compound & space group & system & theory & calculated band gap [eV] \\
\hline
CuCo2BiO4 & C2/m & at 5 GPa & GGA-PBEsol & 0.00 \\
ZrSi5N8 & R-3m & - & GGA-PBEsol & 1.50 \\